Calculated properties

| crystal | functional | remark | result |
|---|---|---|---|
| Fm-3m Cs2GeF6(111) on Fm-3m K2Pt(111) | r2SCAN+rVV10 | - | work of separation (WoS) 0.25 J m-2; minimum distance across the interface d_min 2.83 Å; potential step due to the interface dipole -0.20 eV |
| P-3c1 Mg4Ta2O9(0001) on R-3c Ga2O3(0001) | r2SCAN+rVV10 | - | work of separation (WoS) 2.97 J m-2; minimum distance across the interface d_min 2.06 Å; potential step due to the interface dipole -2.80 eV |
| P-4m2 AlGaAs2(100) [zincblende (110)] on Pnma YScO3(001) | r2SCAN+rVV10 | - | work of separation (WoS) 2.04 J m-2; minimum distance across the interface d_min 1.83 Å; potential step due to the interface dipole 1.54 eV |
| Im-3m Li(111) on P6/mmm NdGa2(0001) | r2SCAN+rVV10 | - | work of separation (WoS) 2.23 J m-2; minimum distance across the interface d_min 2.60 Å; CPD -1.44 eV |
| Cmcm YGe(010) on Pnma LaYO3(100) | r2SCAN+rVV10 | this method failed a lab check: work of separation | work of separation (WoS) 1.39 J m-2 |
| P2_1/c Ca3WO6(10-1) on P31c Ge3N4(10-10) | r2SCAN+rVV10 | - | work of separation (WoS) 2.12 J m-2; minimum distance across the interface d_min 1.82 Å; potential step due to the interface dipole -1.35 eV |
| Pnma SrSnO3(010) on Fm-3m MgO(100) | r2SCAN+rVV10 | - | work of separation (WoS) 2.36 J m-2; minimum distance across the interface d_min 2.07 Å; potential step due to the interface dipole 0.64 eV |
| Pm-3m NiAl(111) on Fm-3m Ir(111) | r2SCAN+rVV10 | - | work of separation (WoS) 4.20 J m-2; minimum distance across the interface d_min 2.35 Å; CPD -1.36 eV |